r2SCAN+rVV10 with HSE06 band edges gives orthorhombic InSbS$_3$ (001) on a trigonal SnS$_2$ (0001) substrate a valence band lineup (film measured from the substrate) of 0.721 eV and a conduction band lineup (film measured from the substrate) of 0.590 eV.

r2SCAN+rVV10 with HSE06 band edges gives cubic BaTe (100) on a tetragonal BaTe$_2$ (112) substrate a valence band lineup (film measured from the substrate) of -0.683 eV and a conduction band lineup (film measured from the substrate) of 0.281 eV.